Computed values

Mg2TiIr5B2 in P4/mbm, tetragonal, Nb(Ti) center, 1 in 4; r²SCAN (remark: doubtful); substitution energy 1.1 eV